Task: estimate the WC result for AlGaNa2Te4 [I-42m, No. 121].
Answer: hole conductivity effective mass (directional harmonic mean) 0.458 m₀, Hill-averaged shear modulus G_H 10.49 GPa, VRH-averaged elastic modulus E 27.75 GPa, elastic stiffness coefficient c11 31.92 GPa and elastic stiffness coefficient c12 27.27 GPa

Task: estimate the GGA-PBEsol result for CdS7SeZn7 [P3m1, No. 156].
Answer: hole conductivity effective mass (directional harmonic mean) 0.432 m₀, Hill-averaged shear modulus G_H 30.38 GPa, VRH-averaged elastic modulus E 80.10 GPa, elastic stiffness coefficient c11 115.9 GPa and elastic stiffness coefficient c12 55.77 GPa

Task: estimate the MVS result for Se2Te3Zn5 [I-4m2, No. 119].
Answer: hole conductivity effective mass (directional harmonic mean) 0.345 m₀

Task: estimate the GGA-PBEsol result for Pb5STe4 [C2/m, No. 12] (remark: doubtful).
Answer: hole conductivity effective mass (directional harmonic mean) 0.116 m₀

Q: What does GGA-PBEsol give for Mg2SiTe2Se2 [Fmm2] (remark: doubtful)?
A: The hole conductivity effective mass (directional harmonic mean) is 0.747 m₀.

Task: estimate the optB88-vdW result for Bi4Ir4Se3Te [R3, No. 146].
Answer: hole conductivity effective mass (directional harmonic mean) 0.352 m₀, Hill-averaged shear modulus G_H 63.40 GPa, VRH-averaged elastic modulus E 158.7 GPa, elastic stiffness coefficient c11 191.0 GPa and elastic stiffness coefficient c12 65.37 GPa

Q: What does r²SCAN give for Br4KNaTl2 [Cmmm, No. 65] (remark: doubtful)?
A: The hole conductivity effective mass (directional harmonic mean) is 0.376 m₀.

Q: What does r²SCAN give for HfSi2C3 [P3m1]?
A: The hole conductivity effective mass (directional harmonic mean) is 2.046 m₀.

Task: estimate the HLE17 result for CdZn5S3Se3 [P3m1].
Answer: hole conductivity effective mass (directional harmonic mean) 0.526 m₀

Task: estimate the LDA result for potassium nitrite (KNO2) [C2, No. 5] (remark: doubtful).
Answer: hole conductivity effective mass (directional harmonic mean) 4.772 m₀

Task: estimate the HSE06 result for AlGa2Li3O6 [C2/m, No. 12] (remark: doubtful).
Answer: hole conductivity effective mass (directional harmonic mean) 1.630 m₀

Task: estimate the GGA-PBEsol result for B2FeO6Y [R-3, No. 148] (remark: not the ground state).
Answer: hole conductivity effective mass (directional harmonic mean) 1.662 m₀, Hill-averaged shear modulus G_H 66.81 GPa, VRH-averaged elastic modulus E 176.3 GPa, elastic stiffness coefficient c11 313.1 GPa, elastic stiffness coefficient c12 132.7 GPa and elastic stiffness coefficient c13 111.2 GPa

Task: estimate the HSE06 result for In4S5Te [C2/m] (remark: doubtful: the gap is so narrow that the bands may be inverted).
Answer: hole conductivity effective mass (directional harmonic mean) 0.189 m₀

Task: estimate the MGGAC result for Al3AsP2 [P3m1, No. 156].
Answer: hole conductivity effective mass (directional harmonic mean) 0.394 m₀

Task: estimate the LDA result for AgGaMg2Se4 [I-42m, No. 121].
Answer: hole conductivity effective mass (directional harmonic mean) 0.340 m₀

Q: What does r²SCAN give for Al3Ga2InP6 [P-4m2, No. 115]?
A: The hole conductivity effective mass (directional harmonic mean) is 0.309 m₀.